crystal & symmetry & system & method & remark & result \\
\hline
gas-phase formation of HfCl3F and SiClF3 from HfCl4 and SiF4 via ligand exchange & - & - & PBE0-D3(BJ)//ωB97X-D3(BJ) & not checked against measurements & ΔH_rxn at 298 K 31.7 kJ mol⁻¹ \\
Al3Zr & Pm-3m & interstitial N next to a vacancy of Al & PBEsol + defect scattering theory & not checked against measurements & residual resistivity per atomic percent in the dilute limit 12.0 μΩ cm per at.% \\
cation-codoped polar orthorhombic Hf0.5Zr0.5O2 containing La (12.5% of cation sites) and Mo (6.25% of cation sites) & - & σ = 0, Hf13Zr13La4Mo2O64 SQS (one configuration), monodomain, direction 1 = longest axis, direction 3 = +P defined from the fluorite structure & HSE06 & not checked against measurements; the polar phase is strongly distorted; uncertain, as one strain is very soft & piezoelectric coefficient d33 -33.2 pm/V; piezoelectric coefficient d31 -140.7 pm/V; piezoelectric coefficient d32 31.5 pm/V; piezoelectric coefficient d15 -51.8 pm/V; piezoelectric coefficient d24 -21.6 pm/V \\
aqueous [Co(NO3)2(H2O)4]⁺ & - & octahedral, singlet, ligand bound by 2 O; ligand, in any protonation state: nitrate & ωB97M-V/SMD//B3LYP-D4 with 12 explicit outer waters & - & sum of IAO charges on the outer-shell water molecules 0.54 e \\